Simulation summary

According to HSE06 on r²SCAN geometries, GaAs (F-43m) with Sn on 6.25% of the As sites (1.4×10²¹ cm⁻³) (periodic array of neutral dopants, at the undoped r2SCAN lattice, no spin-orbit coupling) (remark: not checked against measurements) has a shift of the valence band maximum on doping, referenced to the host atomic cores of 0.365 eV, an unfolded spectral weight of the valence band maximum of 81 %, a Sn character of the VBM of 15 %, a host-core-aligned shift of the conduction band minimum (CBM) with doping of 0.161 eV, a band-unfolding weight of the CBM state of 88 % and a projection of the CBM state onto Sn of 1.4 %. At the LAK on r²SCAN geometries level, MgZnO2, Pmc2₁ phase, with 6.25% of Mg replaced by Sb (1.3 × 10^21 cm^-3) (ordered alloy host, neutral periodic dopants, undoped r2SCAN lattice kept, Wyckoff site symmetry m, no SOC) (remark: not checked against measurements; another form is close in energy, and other methods may prefer it) shows a shift of the valence band maximum on doping, referenced to the host atomic cores of -0.032 eV, an unfolded spectral weight of the valence band maximum of 87 %, a Sb character of the VBM of 0.1 %, a host-core-aligned shift of the conduction band minimum (CBM) with doping of 0.301 eV, a band-unfolding weight of the CBM state of 80 % and a projection of the CBM state onto Sb of 9.2 %. At the TASK on r²SCAN geometries level, Ce-doped cubic SrTiO3 (Pm-3m) with 6.25% of the Sr sites substituted (1.0×10²¹ cm⁻³) (periodic neutral impurities, r2SCAN lattice of the undoped host, spin-orbit coupling neglected) (remark: not checked against measurements; forms that distort the whole host were lower) shows a shift of the valence band maximum on doping, referenced to the host atomic cores of -0.068 eV, an unfolded spectral weight of the valence band maximum of 99 %, a Ce character of the VBM of 0.4 %, a valence-band-edge spin splitting ΔEv (minority − majority) of 0.000 eV, a host-core-aligned shift of the conduction band minimum (CBM) with doping of 0.069 eV and a band-unfolding weight of the CBM state of 100 %. According to r²SCAN, MgZnO2, Pmc2₁ phase, with 6.25% of Mg replaced by Hf (1.3 × 10^21 cm^-3) (neutral dopants arranged periodically in an ordered alloy, fixed undoped r2SCAN cell, without spin-orbit interaction) (remark: not checked against measurements) has a shift of the valence band maximum on doping, referenced to the host atomic cores of -0.079 eV, an unfolded spectral weight of the valence band maximum of 89 %, a Hf character of the VBM of 0.2 %, a host-core-aligned shift of the conduction band minimum (CBM) with doping of -0.157 eV, a band-unfolding weight of the CBM state of 99 % and a projection of the CBM state onto Hf of 2.2 %. According to TASK on r²SCAN geometries, Pb-doped GaN (P63mc, 6.25% of Ga sites substituted, 2.7×10²¹ cm⁻³) (periodic neutral impurities, r2SCAN lattice of the undoped host, spin-orbit coupling neglected) (remark: not checked against measurements; its carriers are neither clearly free nor bound) has a shift of the valence band maximum on doping, referenced to the host atomic cores of 0.024 eV, an unfolded spectral weight of the valence band maximum of 86 %, a Pb character of the VBM of 2.6 % and a valence-band-edge spin splitting ΔEv (minority − majority) of 0.095 eV. According to HSE06 on r²SCAN geometries, rutile GeO2 (P42/mnm) with Ta/(Ta+Ge) = 4.17% (1.5×10²¹ cm⁻³) (periodic neutral impurities, r2SCAN lattice of the undoped host, spin-orbit coupling neglected) (remark: not checked against measurements) has a shift of the valence band maximum on doping, referenced to the host atomic cores of -0.012 eV, an unfolded spectral weight of the valence band maximum of 99 %, a Ta character of the VBM of 0.1 %, a valence-band-edge spin splitting ΔEv (minority − majority) of -0.003 eV, a host-core-aligned shift of the conduction band minimum (CBM) with doping of 0.199 eV and a band-unfolding weight of the CBM state of 93 %. At the LAK on r²SCAN geometries level, Mo-substituted In2O3 (Ia-3, 3.12% of In atoms replaced, dopant density 9.5×10²⁰ cm⁻³) (charge-neutral periodic doping, site bonded to 6 oxygen atoms, cell fixed to the undoped r2SCAN lattice, dopant site symmetry -3, no spin-orbit interaction) (remark: not checked against measurements; another form is close in energy, and other methods may prefer it; dopant states pin the Fermi level, so the carrier count is an estimate) shows a shift of the valence band maximum on doping, referenced to the host atomic cores of -0.024 eV, an unfolded spectral weight of the valence band maximum of 92 %, a Mo character of the VBM of 0.2 %, a valence-band-edge spin splitting ΔEv (minority − majority) of 0.013 eV, a host-core-aligned shift of the conduction band minimum (CBM) with doping of 0.058 eV and a band-unfolding weight of the CBM state of 81 %. According to LAK on r²SCAN geometries, InGaZnO4:Br (R3m) at a doping concentration of 7.7×10²⁰ cm⁻³ (1.56% of O replaced) (Ga and Zn on distinct layers, neutral supercell dopants, site coordinated by 1 Ga + 3 Zn, host r2SCAN lattice constants, SOC neglected) (remark: not checked against measurements) has a shift of the valence band maximum on doping, referenced to the host atomic cores of -0.084 eV, an unfolded spectral weight of the valence band maximum of 88 %, a Br character of the VBM of 1.0 %, a host-core-aligned shift of the conduction band minimum (CBM) with doping of 0.005 eV, a band-unfolding weight of the CBM state of 98 % and a projection of the CBM state onto Br of 0.5 %. According to r²SCAN, InP (F-43m) with As on 6.25% of the P sites (1.2×10²¹ cm⁻³) (periodic array of neutral dopants, at the undoped r2SCAN+rVV10 lattice, no spin-orbit coupling) (remark: not checked against measurements) has a shift of the valence band maximum on doping, referenced to the host atomic cores of 0.030 eV, an unfolded spectral weight of the valence band maximum of 99 %, an As character of the VBM of 5.8 %, a host-core-aligned shift of the conduction band minimum (CBM) with doping of 0.001 eV, a band-unfolding weight of the CBM state of 100 % and a projection of the CBM state onto As of 2.5 %. At the r²SCAN on r²SCAN+rVV10 geometries level, hexagonal 2H-MoS2 (P63/mmc) with S sites 2.08% occupied by O (7.7×10²⁰ dopants/cm³) (layered bulk, neutral dopants in a periodic supercell, undoped r2SCAN+rVV10 lattice parameters, without SOC) (remark: not checked against measurements) shows a shift of the valence band maximum on doping, referenced to the host atomic cores of 0.021 eV, an unfolded spectral weight of the valence band maximum of 98 %, an O character of the VBM of 1.0 %, a host-core-aligned shift of the conduction band minimum (CBM) with doping of 0.035 eV, a band-unfolding weight of the CBM state of 87 % and a projection of the CBM state onto O of 0.4 %. According to TASK on r²SCAN geometries, InAs (F-43m) with Al on 3.12% of the In sites (5.6×10²⁰ cm⁻³) (periodic array of neutral dopants, at the undoped r2SCAN+rVV10 lattice, no spin-orbit coupling) (remark: not checked against measurements) has a shift of the valence band maximum on doping, referenced to the host atomic cores of -0.023 eV, an unfolded spectral weight of the valence band maximum of 99 %, an Al character of the VBM of 0.3 %, a host-core-aligned shift of the conduction band minimum (CBM) with doping of 0.021 eV, a band-unfolding weight of the CBM state of 100 % and a projection of the CBM state onto Al of 1.0 %. At the TASK on r²SCAN geometries level, InSb:B (F-43m, N_B = 4.5×10²⁰ cm⁻³, 3.12% of In sites) (non-SOC calculation, ordered array of charge-neutral dopants, undoped r2SCAN+rVV10 cell parameters) (remark: not checked against measurements) shows a shift of the valence band maximum on doping, referenced to the host atomic cores of -0.006 eV, an unfolded spectral weight of the valence band maximum of 97 %, a B character of the VBM of 0.3 %, a host-core-aligned shift of the conduction band minimum (CBM) with doping of -0.185 eV, a band-unfolding weight of the CBM state of 90 % and a projection of the CBM state onto B of 3.4 %.